Calculated properties

Formula, Space group, System, Functional, Calculated band gap E_g [eV], expt.
trigonal Cr₄Mo₃V₂, P3̄m1, -, HSEsol, 0.00, -
orthorhombic Ag₂Au₃CuIn₄Sn₂, Fmm2, -, GGA-PBEsol, 0.00, -
monoclinic AlGaIn₂Se₆, C2/c, -, HSE, 1.47, -
(100) tetragonal AuPdSi₂Sr surface, I4̄m2, 8.7 Å film, r²SCAN, 0.00, -
LaInOSe2, P4/nmm, "(101) surface, 7.8 Å film", HSE, 2.31, -
(001) orthorhombic Ga₂Os surface, Fddd, 8.7 Å film, WC, 0.00, -
rhombohedral BiInO₃, R3c, -, GGA-PBEsol, 3.04, -
orthorhombic AuBa₂Cu, Amm2, -, HSE03, 0.00, -
Cu10Al3ZnGa2, Amm2, -, EV93, 0.00, -
orthorhombic CoHf₃, Cmcm, -, HSE12s, 0.00, -
(010) orthorhombic MgTe surface, Pmmn, 21.0 Å film, LDA, 2.22, bulk MgTe (phase not stated): band gap = 3.49 eV
trigonal KNbO₉Rb₂Ta₂, P3m1, -, HSE, 3.95, -